Formula, Symmetry, Functional, Result
Ba5As2O2, Fmmm, r2SCAN+rVV10, E_f -2.00 eV per atom
MoNi2Pd5, Pbam, r2SCAN, ε1 at 633 nm -20; dielectric loss factor ε″ at 633 nm wavelength 36